Formula	Symmetry	Case	Theory	Remark	Result
HfZrTi₃N₅	R3m	C_N (site 3 of 5), 5% C doping	MS-PBEl	-	density of states within about 0.4 eV of the Fermi energy 0.356 states/eV per atom
CaPd₂GeSi	I4mm	Al_Si, 1/5 substitution	r2SCAN+SOC	-	density of states within about 0.4 eV of the Fermi energy 0.490 states/eV per atom
La₉In₃N₂	P3̄m1	Laᵢ (q = 0), cell size N_atoms = 28	r2SCAN+SOC	-	density of states within about 0.4 eV of the Fermi energy 0.840 states/eV per atom
ScIrBi	F4̄3m	-	TPSS	-	density of states within about 0.4 eV of the Fermi energy 0.800 states/eV per atom
Sr₄Mg₃	Cmmm	-	TM	-	density of states within about 0.4 eV of the Fermi energy 1.103 states/eV per atom
CaMg₆Y	P4/mmm	Li_Mg (site 1 of 2), 1/24 substitution	PBEsol	-	density of states within about 0.4 eV of the Fermi energy 0.756 states/eV per atom
Zr6CoSi2	P31m	neutral Si vacancy, 27-atom cell	HISS	-	density of states within about 0.4 eV of the Fermi energy 0.793 states/eV per atom
ordered W₂.₅Mo₀.₅Al	P4̄m2	-	HSE06	-	density of states within about 0.4 eV of the Fermi energy 0.329 states/eV per atom
Zr₂V₃Ir	R3̄m	Pt_Ir, 12.5% Pt doping	MGGAC	doubtful: the average over energy may be far from the value at the Fermi level itself, and can even change the other way	density of states within about 0.4 eV of the Fermi energy 0.722 states/eV per atom
RhAu₂Bi₄	C2/m	Bi_Rh (q = 0), cell size N_atoms = 28	BEEF-vdW	-	density of states within about 0.4 eV of the Fermi energy 0.486 states/eV per atom
CuIn₂	I4₁/acd	Cu_In (q = 0) (10-fold site), cell size N_atoms = 24	HSEsol	-	density of states within about 0.4 eV of the Fermi energy 0.269 states/eV per atom
Ni₃Sn₇	Im3̄m	V_Sn (q = 0) (7-fold site), cell size N_atoms = 40	HSE06	doubtful	density of states within about 0.4 eV of the Fermi energy 0.437 states/eV per atom
Al₂C	P3̄m1	Cd_Al, 1/18 substitution	r2SCAN	-	density of states within about 0.4 eV of the Fermi energy 0.170 states/eV per atom
La₄SbSe₂S	Imma	V_La (q = 0) (next to 2 S, 1 Sb and 3 Se), cell size N_atoms = 32	WC	-	density of states within about 0.4 eV of the Fermi energy 0.475 states/eV per atom
LaYMn₄Si₄	P4/mmm	-	r2SCAN	doubtful: the run may have ended in a false, metastable or unconverged electronic or spin state	density of states within about 0.4 eV of the Fermi energy 0.571 states/eV per atom; spin polarisation near the Fermi level -30.03 %; maximum spin magnetic moment on a single atom 2.471 Bohr magnetons
CoCu	R3m	-	r2SCAN+rVV10	-	density of states within about 0.4 eV of the Fermi energy 0.582 states/eV per atom; spin polarisation near the Fermi level -53.10 %; maximum spin magnetic moment on a single atom 1.943 Bohr magnetons